Co₄Ni [Immm], +2% equibiaxial strain in (100) by GGA-PBEsol (remark: doubtful) -> energy relative to the unstrained cell 11.30 meV/atom